First-principles data

We ran AM05 on the Co-Ni-Cu compound Co$_2$NiCu (R3m, no. 160) ((10$\bar{1}$0)-plane biaxial strain: +2.4%, cell clamped out of plane) and found that its net magnetization is 0.93 Bohr magnetons per atom.

When the magnesium cadmium zinc selenide Mg$_6$CdZnSe$_8$ (Cmmm, no. 65) (-1% (100) biaxial strain) is calculated with DFT-LDA (remark: doubtful: the gap is so narrow that the bands may be inverted), the hole effective mass (harmonic mean over directions) is 0.419 mₑ.